{"compound": "Ga2Al2N3P", "space_group": "No. 156", "system": "-0.8% biaxial strain parallel to (0001)", "method": "PBEsol", "remark": "without LO-TO splitting", "highest zone-center phonon [cm-1]": 716}
{"compound": "iridium ruthenium platinum oxide (IrRuPt2O8)", "space_group": "No. 71", "method": "HSEsol", "remark": "doubtful: the cell and its end members may not have kept one structure", "energy of mixing from RuPtO4 and IrPtO4 in the Cmmm structure [meV/atom]": -70.56}